Calculated properties

orthorhombic H5 Pd2 Rb3 (space group Immm)
functional: r2SCAN+rVV10, for the best-conducting or the mean polarisation
energy of the lowest plasmon for the best-conducting or the mean polarisation: 3.55 eV

trigonal H3 N1 Ti2 (space group P-3m1)
functional: r²SCAN
formation energy: -0.75 eV/atom

trigonal As2 Cd2 Sr1 (space group P-3m1)
functional: r2SCAN+rVV10
formation energy: -0.78 eV/atom

tetragonal Bi1 O6 W2 (space group P4/mmm)
functional: r²SCAN
spin polarisation of the current, negative for the minority spin: 0.0 %
lowest plasma frequency of any direction: 2.31 eV
highest plasma frequency of any direction: 5.12 eV
resistivity times mean free path: 14.7 10⁻¹⁶ Ω m²
resistivity times mean free path, along the best axis: 10.9 10⁻¹⁶ Ω m²
resistivity times mean free path, along the worst axis: 47.0 10⁻¹⁶ Ω m²

RbI3Cl2 (space group P21/m)
functional: r2SCAN+rVV10
net magnetic moment: 0.00 μB/atom

ZrPd5 (space group Cmmm)
functional: r²SCAN
density: 10.99 g/cm³
energy above competing phases: -15 meV/atom
cohesive energy: 4.98 eV/atom
states at Fermi level: 0.30 per eV per atom

tetragonal Hg2 I1 P1 (space group I-42d)
functional: r2SCAN+rVV10
calculated least direct gap: 0.98 eV

tetragonal Be3 Co3 Cu2 Si1 (space group I4mm)
functional: r²SCAN
volume: 9.4 Å³/atom

rhombohedral I2 Pm2 Tl1 (space group R-3m)
functional: rev-vdW-DF2
remark: 4f moments left out
net magnetic moment: 0.00 μB/atom

orthorhombic O4 Pb2 Ti1 (space group Fmm2)
functional: r2SCAN+rVV10
volume: 14.3 Å³/atom

SmOBr (space group R-3m)
functional: HSE06
remark: 4f levels left out
calculated band gap: 4.76 eV

cubic Cl6 La1 Li1 Tl2 (space group Fm-3m)
functional: r2SCAN+rVV10
formation energy: -1.98 eV/atom